Computed values

* F at the fcc Al Σ5 (310)[001] symmetric tilt GB, substituting for Al 0.9 Å from the boundary plane, one solute atom per 1.01 nm²: r²SCAN (remark: this method missed its lab check) segregation energy from its most stable form, off the lattice sites beside an empty Al site, in bulk Al (negative if bound) -0.27 eV